DFT results

* F₂KNO(210) surface (Pnma), top layer F, then N, from the bulk band edges: DFT-HSE06 electron affinity 3.16 eV
* Cd₂SeTe₃Zn₂(111̄) surface (C2), top layer Se, then CdZn, from the bulk band edges: DFT-HSE06 electron affinity 3.98 eV
* Ba₃OSb₂(110) surface (Pbam), top layer Ba, then Ba and Sb, from the bulk band edges: DFT-HSE06 electron affinity 1.87 eV
* BiSnBS4 (P21), (100) surface, ending in half a plane of S over B, from the bulk band edges: DFT-HSE06 electron affinity 3.99 eV
* FO₃PSn(121) surface (P2₁/c), top layer 2 O, then O, from the bulk band edges: DFT-HSE06 electron affinity 2.64 eV
* LaO₉Sb₃(110) surface (Cmcm), top layer half a layer of O, then half a layer of Sb, half a layer of O and 2 O, from the bulk band edges: DFT-HSE06 electron affinity 4.93 eV
* NbV3O10 (P-4m2), (102) surface, ending in 2 O (out of NbO3) over V (out of VO), O, VO (out of VO3) and 2 O, from the bulk band edges: r2SCAN+rVV10 electron affinity 5.90 eV
* SrVHTeO6 (P21/c), (100) surface, ending in O over VO, from the bulk band edges: DFT-HSE06 electron affinity 4.05 eV
* SrCd2As2 (P-3m1), (10-12) surface, ending in As over Cd, from the bulk band edges: r2SCAN+rVV10 electron affinity 3.73 eV
* Al₃Ba₃P₅(011̄2) surface (R3̄c), top layer Al, then P and Ba, from the bulk band edges: DFT-HSE06 electron affinity 2.27 eV
* AsS₂(111̄) surface (P2₁), top layer S, then AsS, from the bulk band edges: r2SCAN+rVV10 electron affinity 4.24 eV
* Ga₂GeSe(101) surface (I4̄2d), top layer half a layer of Ga, then Se, from the bulk band edges: DFT-r2SCAN electron affinity 4.21 eV
* arsenopyrite-type P₂Rh(010) surface, top layer P, then Rh, from the bulk band edges: DFT-HSE06 electron affinity 4.98 eV
* As₂Be₂Ca(101̄2) surface (P3̄m1), top layer As, then Be, from the bulk band edges: DFT-r2SCAN electron affinity 3.38 eV
* sulvanite Cu₃S₄V(100) surface (P4̄3m), top layer half a layer of Cu, then 2 S, from the bulk band edges: DFT-r2SCAN electron affinity 3.34 eV
* AlLa₃MgO₈Sr(100) surface (Amm2), top layer half a layer of O, then La₂MgO₂, from the bulk band edges: DFT-r2SCAN electron affinity 2.70 eV
* Co₂K₆O₅(110) surface (P4₂/mnm), top layer K₆Co₂O₆, then K, from the bulk band edges: r2SCAN+U (remark: The ionisation energy lies outside the usual range, so it may be wrong) electron affinity 0.47 eV
* Ca2HfO4 (Pbam), (110) surface, ending in Ca over O, from the bulk band edges: DFT-r2SCAN electron affinity 0.04 eV
* MnPS3 (C2/m), (11-2) surface, ending in S (out of PS) over S, Mn, P (out of PS) and S, from the bulk band edges: DFT-HSE06 electron affinity 3.51 eV
* HfO₈Sr₆(210) surface (Fm3̄m), top layer O, then Sr₄O₂, from the bulk band edges: DFT-r2SCAN electron affinity 0.01 eV
* BFMg₂O₃(210) surface (Pnma), top layer O₂F, then O, from the bulk band edges: DFT-HSE06 electron affinity 0.79 eV
* Mg4P6N12S (I-43m), (211) surface, ending in half a plane of N over N, from the bulk band edges: DFT-r2SCAN electron affinity 1.08 eV
* Hf2Ru3Sb2 (R3m), (01-12) surface, ending in half a plane of Ru over 2 Hf, from the bulk band edges: DFT-HSE06 electron affinity 2.49 eV
* rock-salt OSr(210) surface, top layer OSr, then OSr, from the bulk band edges: DFT-r2SCAN electron affinity 0.18 eV; vs experiment: OSr (Fm-3m): electron affinity = 1 eV
* SnSe2 (R-3m), (01-18) surface, ending in Se (out of SnSe2) over SnSe (out of SnSe2) and SnSe2, from the bulk band edges: r2SCAN+rVV10 electron affinity 5.99 eV; vs experiment: SnSe2 (P-3m1): electron affinity = 5.18 eV (n-type)
* F₇H₈N₂Pa(001) surface (P2₁/c), top layer half a layer of H, then H, from the bulk band edges: DFT-HSE06 electron affinity 2.69 eV
* O₅PV(001) surface (P4/n), top layer O, then V, from the bulk band edges: DFT-HSE06 electron affinity 6.01 eV
* α-Mg₂O₇P₂(010) surface, top layer Mg, then Mg and 2 O, from the bulk band edges: DFT-HSE06 electron affinity 0.28 eV
* Ge₇SnTe₈(011̄5) surface (R3m), top layer 4 Ge, then 4 Te, from the bulk band edges: DFT-HSE06 electron affinity 3.83 eV
* kesterite-type Cu₂GeSe₄Zn(110) surface, top layer CuZnSe₂, then CuGeSe₂, from the bulk band edges: DFT-HSE06 electron affinity 5.24 eV
* Cu₂GaInTe₄(110) surface (I4̄), top layer Te, then CuGa, from the bulk band edges: r2SCAN+rVV10 electron affinity 4.16 eV
* F₆Na₂Ti(112̄0) surface (P321), top layer Na, then Na₂F₄, from the bulk band edges: DFT-HSE06 electron affinity 2.44 eV